Simulation summary

Calculations on monoclinic C₁₃H₉N₃O₅ [P2₁] with r2SCAN+rVV10 yield a mean Bader charge (C) of 0.18 e, a mean Bader charge (H) of 0.16 e, a mean Bader charge (O) of -0.64 e and a mean Bader charge (N) of -0.20 e.
With r2SCAN+rVV10, we obtain for orthorhombic C₄H₄N₂O₂ [Pbca] an electrons per atom (filled shells, N 2p) of 3.5 and a band centre from the valence band top (filled shells, N 2p) of -2.90 eV.
Calculations on rhombohedral VBSe₃ [R3̄] with r2SCAN+rVV10 yield a volume of 18.7 Å³/atom.
Calculations on Sc2Cr4Ga3C3 [C2/c] with r2SCAN meta-GGA yield an electrons per atom (filled shells, Sc 3d) of 1.8, a band centre from the Fermi level (filled shells, Sc 3d) of -2.61 eV, an electrons per atom (filled shells, Cr 3d) of 5.0, a band centre from the Fermi level (filled shells, Cr 3d) of -2.44 eV, an electrons per atom (filled shells, Ga 4s) of 1.0 and a band centre from the Fermi level (filled shells, Ga 4s) of -7.10 eV.
Calculations on rhombohedral Zr₂Co₃Zn [R3̄m] with r2SCAN meta-GGA yield a calculated band gap of 0.00 eV.
With r2SCAN+U, we obtain for orthorhombic Ba₂MnNbO₆ [Pnma] a distance to the next valence band of its spin of 0.59 eV.
Calculations on MgCo4B4 [P42/nmc] with r2SCAN meta-GGA yield a mean Bader basin volume (Mg) of 5.2 Å³, a mean Bader basin volume (Co) of 10.6 Å³ and a mean Bader basin volume (B) of 8.3 Å³.
With r2SCAN meta-GGA, we obtain for Mg3Au2Bi [P4/mmm] a wavelength (dip in reflectance) of 520 nm and a reflectance (dip in reflectance) of 78 %.